Calculated properties

We ran DFT-LDA on ordered Zn0.25Cd0.75S0.25Se0.5Te0.25 (space group Cm, #8) (remark: doubtful: it includes the strain energy of another functional's geometry) and found that its formation energy referenced to the Cm phases of Zn4SSe2Te and Cd4SSe2Te is 13.23 meV/atom.